PET-MAD corrected by r2SCAN+rVV10, by classical dynamics gives Cu2Ga2Te3S in C2 (remark: an upper limit) a log Cu tracer diffusivity (or upper bound) in the defect-free crystal at 600 K of -8.30 log₁₀ of cm²/s and a log10 partial ionic conductivity of copper at 600 K with no defects introduced (DFT-corrected force-field MD, value or upper bound) of -3.81 S/cm.

PET-MAD corrected by r2SCAN+rVV10, by classical dynamics gives rhombohedral Cu6 S1 Te3 in R3c, #161 (element: Cu, temperature: 600, vacancies: 0) a log Cu tracer diffusivity (or upper bound) in the defect-free crystal at 600 K of -5.19 log₁₀ of cm²/s and a Cu diffusion activation energy Ea (pristine crystal, MD with a DFT-corrected MLIP) of 0.23 eV.

PET-MAD corrected by r2SCAN+rVV10, by classical dynamics gives monoclinic Cu2 S1 in P21, #4 (element: Cu, temperature: 600, vacancies: 0) a log Cu tracer diffusivity (or upper bound) in the defect-free crystal at 600 K of -5.08 log₁₀ of cm²/s, a log10 partial ionic conductivity of copper at 600 K with no defects introduced (DFT-corrected force-field MD, value or upper bound) of 0.35 S/cm and a Cu diffusion activation energy Ea (pristine crystal, MD with a DFT-corrected MLIP) of 0.20 eV.

PET-MAD corrected by r2SCAN, by classical dynamics gives hexagonal Cu5 Na1 S3 in P6322, #182 (element: Cu, temperature: 600, vacancies: 0) (remark: an upper limit) a log Cu tracer diffusivity (or upper bound) in the defect-free crystal at 600 K of -7.47 log₁₀ of cm²/s.

PET-MAD corrected by r2SCAN, by classical dynamics gives rhombohedral Cu3 N2 S3 Zr2 in R3m, #160 (element: Cu, temperature: 600, vacancies: 0) (remark: an upper limit) a log Cu tracer diffusivity (or upper bound) in the defect-free crystal at 600 K of -7.71 log₁₀ of cm²/s.

PET-OMat corrected by r2SCAN, by classical dynamics predicts that orthorhombic Cu5 Mn1 Se4 in Imma, #74 (element: Cu, temperature: 600, vacancies: 0) has a log Cu tracer diffusivity (or upper bound) in the defect-free crystal at 600 K of -6.31 log₁₀ of cm²/s.

PET-MAD corrected by r2SCAN, by classical dynamics predicts that Cu2ZnGeSe2S2 in Pmn21 (remark: an upper limit) has a log Cu tracer diffusivity (or upper bound) in the defect-free crystal at 600 K of -8.36 log₁₀ of cm²/s and a log10 partial ionic conductivity of copper at 600 K with no defects introduced (DFT-corrected force-field MD, value or upper bound) of -3.78 S/cm.

PET-OMat corrected by r2SCAN, by classical dynamics predicts that tetragonal Co1 Cu2 O2 S2 Sr2 in I4/mmm, #139 (remark: an upper limit) has a log Cu tracer diffusivity (or upper bound) in the defect-free crystal at 600 K of -8.05 log₁₀ of cm²/s and a log10 partial ionic conductivity of copper at 600 K with no defects introduced (DFT-corrected force-field MD, value or upper bound) of -2.69 S/cm.